DFT results

CrTi$_{3}$C$_{2}$N$_{2}$ [P4mm], neutral vacancy on the N sublattice (next to 4 Cr and 2 Ti), pure-element reservoirs, 32-atom supercell by hybrid DFT (HSE06) (remark: doubtful: it includes the strain energy of another functional's geometry) => E$_{f}$ 1.83 eV
Sc$_{5}$Pd$_{4}$Au [P4/mmm] by DFT (PBEsol) => near-Fermi-level density of states (DOS, window half-width ≈ 0.2 eV) 0.712 states/eV per atom, G$_{Hill}$ 44.97 GPa, isotropic Young's modulus in the Voigt–Reuss–Hill (VRH) scheme 120.2 GPa, C$_{11}$ 178.6 GPa, C$_{12}$ 92.02 GPa, C$_{13}$ 96.89 GPa
LaPt2Zn2 [P2/m] by hybrid DFT (HSE06) => near-Fermi-level density of states (DOS, window half-width ≈ 0.4 eV) 0.383 states/eV per atom
CrRu$_{3}$ [P6$_{3}$/mmc], (0001) slab, thickness t = 6.3 Å by LDA+SOC => near-Fermi-level density of states (DOS, window half-width ≈ 0.2 eV) 1.187 states/eV per atom, largest single-site spin moment (m$_{max}$) 0.731 μ_B, largest orbital moment magnitude on any atom 0.013 μ_B
Hf$_{4}$ZrSe$_{6}$Te$_{4}$ [P3m1], neutral vacancy on the Te sublattice (site 3 of 4), pure-element reservoirs, 45-atom supercell by r2SCAN+D3(BJ)-ATM (remark: doubtful: it includes the strain energy of another functional's geometry) => E$_{f}$ 2.64 eV
BaSrAg2Zn2 [P-3m1], (11-20) surface, 4.6 Å film by optB88-vdW (remark: doubtful) => near-Fermi-level density of states (DOS, window half-width ≈ 0.2 eV) 0.496 states/eV per atom
W$_{3}$MoMn$_{8}$ [P3m1], neutral W-on-Mn antisite (site 1 of 4), pure-element reservoirs, 36-atom supercell by DFT (PBEsol) => E$_{f}$ 1.31 eV
Cu$_{7}$GaAl$_{4}$ [P-1], (001) slab, thickness t = 19.0 Å by DFT (PBEsol) => electron work function 4.64 eV
SnPtSe$_{4}$ [P-3m1], neutral vacancy on the Se sublattice (site 1 of 4), pure-element reservoirs, 48-atom supercell by DFT-LDA (remark: doubtful: it includes the strain energy of another functional's geometry) => E$_{f}$ 2.38 eV
Th$_{7}$Te$_{12}$ [P-6], neutral vacancy on the Te sublattice (site 3 of 4), Te-rich environment, 38 atoms per supercell by hybrid DFT (HSE06) (remark: doubtful: it includes the strain energy of another functional's geometry) => E$_{f}$ 3.21 eV
yttrium hypocarbide [P-3m1], (11-20) slab, thickness t = 8.9 Å by DFT (r2SCAN) => surface energy 1.30 J/m^2
Nb$_{5}$Ge [Cmmm], (010) slab, thickness t = 13.5 Å by vdW-DF3-opt1 (remark: doubtful: it includes the strain energy of another functional's geometry) => surface energy 2.78 J/m^2
ScCu4Ga3O8 [P2/m], neutral Cu interstitial, 32-atom cell, from the pure elements by hybrid DFT (HSE06) (remark: doubtful: it includes the strain energy of another functional's geometry) => E$_{f}$ 4.22 eV
Ta$_{4}$W$_{5}$Mo [P4/mmm] by DFT (PBEsol) => enthalpy of formation -0.10 eV/atom
Mg$_{2}$AuAg [P4/mmm], neutral vacancy on the Ag sublattice, supercell of 32 atoms by r2SCAN-L => near-Fermi-level density of states (DOS, window half-width ≈ 0.4 eV) 0.292 states/eV per atom
InGa$_{5}$As$_{5}$Sb [Pm], neutral interstitial Cu, pure-element reservoirs, 24-atom supercell by DFT (r2SCAN) (remark: doubtful) => E$_{f}$ 1.86 eV